G0W0@ωB97X-D3(BJ)//ωB97X-D3(BJ) gives gaseous Hf(NH2)(NMe2)2 (name: amidobis(dimethylamido)hafnium) (remark: not checked against measurements) an E_B of occupied level 19 (numbered from the HOMO, degenerate levels grouped) of 27.0 eV, an E_B of occupied level 20 (numbered from the HOMO, degenerate levels grouped) of 39.0 eV and an E_B of occupied level 21 (numbered from the HOMO, degenerate levels grouped) of 39.4 eV.
rev-vdW-DF2 gives H2O adsorbed on Ir(111) with a precoverage of 2.9 CH2CHCH2 nm⁻² (cell cross-section 1.03 nm^2) a d_O–H of the adsorbed species of 0.98 Å.
DFT (r2SCAN) predicts that Nb diffusion by exchange with a vacancy in hexagonal titanium silicide Ti5Si3 [P6_3/mcm, hexagonal] (replacing titanium, with a titanium-site vacancy as its partner) has a magnetic moment of Nb at the transition state of 0 μB, a relaxation volume at the saddle point of 5.5 Å³, a minimum Nb-Ti distance at the transition state of 2.57 Å and a minimum Nb-Si distance at the transition state of 2.63 Å.
LC-ωPBE-D3(BJ)/SMD//B3LYP-D4 with no outer waters predicts that the aqueous conversion of [RuO2(C6H6O7)(H2O)] (trigonal bipyramidal, triplet, ligand bound by 1 alcohol O and 1 carboxyl O, protonated at carboxyl O ×2) to [RuO2(C6H6O7)(H2O)2] (octahedral, triplet, ligand bound by 1 alcohol O and 1 carboxyl O, protonated at carboxyl O ×2) (balanced by liquid water; ligand, in any protonation state: citrate) (remark: not checked against measurements) has a change in standard Gibbs free energy at 25 °C of 34.3 kJ/mol.